At the DFT-PBE level, tetragonal Ga5P2As2Sb (#119) (remark: doubtful: it includes the strain energy of another functional's geometry) shows a formation energy of -0.29 eV per atom. According to DFT (LDA), a sheet of MoS2 (-1.6% uniaxial strain in its plane, at right angles to a shortest lattice vector) has a frequency of the lowest Γ-point optical mode (negative values denote imaginary frequencies) of 290.2 1/cm. At the MACE-MPA-0 (machine-learned potential) level, TiWO5 (Pmn21) shows a V/N of 13.7 Å³ per atom. At the PET-MAD-S 1.6 (machine-learned potential) level, orthorhombic TaNbN2 (#44) ((001) biaxial strain, ε = +1.5%) shows a V/N of 11.1 Å³ per atom.